First-principles data

With PBEsol, we obtain for BiTaNa<sub>2</sub>O<sub>6</sub> (P4/mmm) a lowest zone-center optical phonon frequency (negative if imaginary) of -192.1 cm⁻¹.

Calculations on SnAg (P6<sub>3</sub>/mmc) with PET-OMAD-S (machine-learned potential) yield a lowest zone-center optical phonon frequency (negative if imaginary) of 77.77 cm⁻¹.

Calculations on ZrTaN<sub>2</sub> (P-6m2) with PBEsol yield a lowest zone-center optical phonon frequency (negative if imaginary) of 143.5 cm⁻¹.

Calculations on VOTe (Pmn2<sub>1</sub>) with PET-OMat-S (machine-learned potential) (remark: doubtful: it relaxed to a cell whose proportions differ from the given one's by over 8%) yield a lowest zone-center optical phonon frequency (negative if imaginary) of 47.23 cm⁻¹.

Calculations on KZnLaH6 (P3m1) with MACE-MPA-0 (machine-learned potential) yield a lowest zone-center optical phonon frequency (negative if imaginary) of 113.2 cm⁻¹.

Calculations on Ag<sub>3</sub>Ni (P4/mmm) with PBEsol yield a lowest zone-center optical phonon frequency (negative if imaginary) of 95.10 cm⁻¹.

Calculations on scandium trifluoride (P-3m1) with PBEsol yield a lowest zone-center optical phonon frequency (negative if imaginary) of 157.3 cm⁻¹ and a mean clamped-ion dielectric constant of 2.839.

Calculations on cubic calcium zirconium oxide (at a pressure of 3 GPa) with rigid-ion Morse (force field) yield a lowest zone-center optical phonon frequency (negative if imaginary) of -87.64 cm⁻¹.